Simulation summary

Q: What does r2SCAN give for cubic ruthenium monoaluminide (space group No. 221) ([111] tensile deformation with full transverse and shear relaxation) (remark: run without spin, though a magnetic state lies lower at the highest stress; past the first instability in r2SCAN)?
A: The smallest ruthenium–aluminum separation at maximum stress between atoms that were neighbours at zero strain is 2.54 Å, the maximum Ru–Al bond length at peak stress (bonds as defined in the unstrained crystal) is 3.03 Å, the shortest interatomic distance d(Ru–Ru) at the highest stress for pairs that were neighbours before straining is 3.09 Å, the length of the longest original Ru–Ru bond at the stress maximum is 3.09 Å, the shortest interatomic distance d(Al–Al) at the highest stress for pairs that were neighbours before straining is 3.09 Å and the length of the longest original Al–Al bond at the stress maximum is 3.09 Å.